{"formula": "Ga3Ca2", "sg": "Cmcm", "xc": "r2SCAN", "K0 [GPa]": 42}
{"formula": "Al2La4O9", "sg": "P2_1/c", "xc": "r2SCAN+rVV10", "K0 [GPa]": 120}
{"formula": "HfLi2TeO6", "sg": "R3", "xc": "r2SCAN+rVV10", "K0 [GPa]": 142}
{"formula": "PbLi2SiO4", "sg": "I-42m", "xc": "r2SCAN", "K0 [GPa]": 98}
{"formula": "SrB4O7", "sg": "Pmn21", "xc": "r2SCAN", "K0 [GPa]": 160}
{"formula": "Ta12AlGd3O36", "sg": "Cm", "xc": "r2SCAN", "K0 [GPa]": 132}
{"formula": "Ta4MoMn", "sg": "P4/mmm", "xc": "r2SCAN", "K0 [GPa]": 229}
{"formula": "ThCCl", "sg": "C2/m", "xc": "r2SCAN+rVV10", "K0 [GPa]": 43}
{"formula": "LaIn4", "sg": "Imma", "xc": "r2SCAN+rVV10", "K0 [GPa]": 57}
{"formula": "beta-europium orthosilicate", "xc": "r2SCAN", "K0 [GPa]": 96}
{"formula": "Cs6OBr4", "sg": "R-3c", "xc": "r2SCAN+rVV10", "K0 [GPa]": 14}
{"formula": "K2CaSe2O6", "sg": "R-3m", "xc": "r2SCAN+rVV10", "K0 [GPa]": 48}
{"formula": "Cs4OsO4", "sg": "C2/m", "xc": "r2SCAN", "K0 [GPa]": 27}
{"formula": "Ir7Ni", "sg": "Fm-3m", "xc": "r2SCAN", "K0 [GPa]": 351}
{"formula": "Sn2Pd3Na", "sg": "P6mm", "xc": "r2SCAN", "K0 [GPa]": 89}
{"formula": "MoSc7B24O48", "sg": "P1", "xc": "r2SCAN", "K0 [GPa]": 44}
{"formula": "Cu2GaAlO4", "sg": "P-3m1", "xc": "r2SCAN", "K0 [GPa]": 181}
{"formula": "BiGa8As7", "sg": "F-43m", "xc": "r2SCAN", "K0 [GPa]": 67}
{"formula": "CdAl2Se4", "sg": "Fd-3m", "measured": "CdAl2Se4 (tetragonal, chalcopyrite type, I-4): bulk modulus 52.1 GPa (Birch-Murnaghan fit)", "xc": "r2SCAN", "K0 [GPa]": 71}
{"formula": "SrW31", "sg": "Fm-3m", "xc": "r2SCAN", "K0 [GPa]": 288}
{"formula": "Pt8Pd", "sg": "I4/mmm", "xc": "r2SCAN", "K0 [GPa]": 253}
{"formula": "Zn4Co", "sg": "P2_13", "xc": "r2SCAN+rVV10", "K0 [GPa]": 115}
{"formula": "Sc4SbS3", "sg": "P6_3/mmc", "xc": "r2SCAN+rVV10", "K0 [GPa]": 98}
{"formula": "Pt2LuGe", "sg": "Cmcm", "xc": "r2SCAN", "K0 [GPa]": 164}
{"formula": "CoSc2GeSi", "sg": "C2/m", "xc": "r2SCAN", "K0 [GPa]": 116}
{"formula": "TiNi4GeO8", "sg": "F-43m", "xc": "r2SCAN", "K0 [GPa]": 204}
{"formula": "Zn2Pd8P", "sg": "C2/m", "xc": "r2SCAN", "K0 [GPa]": 157}
{"formula": "La3SiBr3", "sg": "Pm-3m", "xc": "r2SCAN+rVV10", "K0 [GPa]": 52}
{"formula": "Ag2BaGe2", "sg": "I4/mmm", "xc": "r2SCAN", "K0 [GPa]": 64}
{"formula": "PbDy2N", "sg": "P6_3/mmc", "xc": "r2SCAN", "K0 [GPa]": 98}
{"formula": "FeV23Sc4Ge24", "sg": "C2", "xc": "r2SCAN", "K0 [GPa]": 140}
{"formula": "Hf2CAs", "sg": "P6_3/mmc", "xc": "PBEsol", "K0 [GPa]": 180}